Computed values

DFT (PBEsol) predicts that KLiO (space group P4/nmm) has a Hill shear modulus of 25.24 GPa, an isotropic Young's modulus in the Voigt–Reuss–Hill (VRH) scheme of 61.50 GPa, an elastic stiffness coefficient c13 of 26.92 GPa, an elastic stiffness coefficient c33 of 30.81 GPa and an elastic stiffness coefficient c44 of 26.34 GPa.
PET-OMAD-S (machine-learned potential) gives Zn2ZrTi (space group P4mm) a Hill shear modulus of 46.35 GPa, an isotropic Young's modulus in the Voigt–Reuss–Hill (VRH) scheme of 120.4 GPa, an elastic stiffness coefficient c11 of 140.9 GPa, an elastic stiffness coefficient c12 of 63.26 GPa, an elastic stiffness coefficient c13 of 87.10 GPa and an elastic stiffness coefficient c33 of 144.4 GPa.
HSE06 hybrid DFT predicts that Rh3Si (space group P4/mmm) (remark: doubtful) has a Hill shear modulus of 111.2 GPa, an isotropic Young's modulus in the Voigt–Reuss–Hill (VRH) scheme of 288.2 GPa, an elastic stiffness coefficient c11 of 421.3 GPa, an elastic stiffness coefficient c12 of 133.0 GPa, an elastic stiffness coefficient c13 of 164.2 GPa and an elastic stiffness coefficient c33 of 357.6 GPa.
DFT (PBEsol) predicts that InGa2AlSb4 (space group Pmm2) has a Hill shear modulus of 27.25 GPa, an isotropic Young's modulus in the Voigt–Reuss–Hill (VRH) scheme of 69.16 GPa, a VRH Poisson's ratio of 0.269, a Vickers hardness (empirical model) of 4.115 GPa and a longitudinal wave speed cL in a polycrystal of 4.036 km/s.
PET-OMAD-S (machine-learned potential) gives Ni2CuAl (space group Pmmm) a Hill shear modulus of 79.11 GPa, an isotropic Young's modulus in the Voigt–Reuss–Hill (VRH) scheme of 205.8 GPa, a VRH Poisson's ratio of 0.301, a longitudinal wave speed cL in a polycrystal of 6.009 km/s, an aggregate shear-wave velocity VS of 3.208 km/s and a Debye characteristic temperature from elastic data of 476.5 K.
DFT (PBEsol) predicts that BiSc2AlN4 (space group Pmmm) has a Hill shear modulus of 105.9 GPa, an isotropic Young's modulus in the Voigt–Reuss–Hill (VRH) scheme of 266.6 GPa, a VRH Poisson's ratio of 0.259, a longitudinal wave speed cL in a polycrystal of 6.984 km/s, an aggregate shear-wave velocity VS of 3.982 km/s and a Debye characteristic temperature from elastic data of 577.5 K.
DFT (PBEsol) gives Ag2CuAsS4 (space group I-4) a Hill shear modulus of 18.15 GPa, an isotropic Young's modulus in the Voigt–Reuss–Hill (VRH) scheme of 50.23 GPa, an elastic stiffness coefficient c11 of 91.05 GPa, an elastic stiffness coefficient c12 of 66.81 GPa, an elastic stiffness coefficient c13 of 63.25 GPa and an elastic stiffness coefficient c33 of 81.07 GPa.
PET-OMat-S (machine-learned potential) gives HfTiMoZn (space group F-43m) a Hill shear modulus of 33.72 GPa, an isotropic Young's modulus in the Voigt–Reuss–Hill (VRH) scheme of 93.43 GPa, an elastic stiffness coefficient c11 of 170.2 GPa, an elastic stiffness coefficient c12 of 118.8 GPa, an elastic stiffness coefficient c44 of 40.47 GPa and a VRH Poisson's ratio of 0.386.